formula  symmetry  case  method  result
monoclinic YAu4  C2/m  (100) face, 10.0 Å thick film  r2SCAN  calculated band gap Eg 0.00 eV
tetragonal RbNaSe  P4/nmm  neutral interstitial selenium, 24 atoms per supercell, pure elements as reference  MACE-MPA-0 (machine-learned potential)  formation energy E_f 0.51 eV